compound	system	theory	remark	shorter reacting H-O distance at the transition state [angstrom]	longer forming-or-breaking H-O distance at the TS [angstrom]	interatomic distance between the reacting ruthenium and oxygen atoms at the transition state [angstrom]
a-SiO2 with a surface OH coverage of 4.1 per nm²	reaction O-H* + RuO4 → O-RuO3(OH)* at a full inhibitor layer of 1,2,4-triazole (bound by triazole + OH* → C2H2N3* + H2O; 3.4 per nm²), less one molecule per cell,, 1.45 nm² cell	r2SCAN+rVV10	one patch of a glass that a learned potential made; the slab has a lower form	1.05	1.47	2.26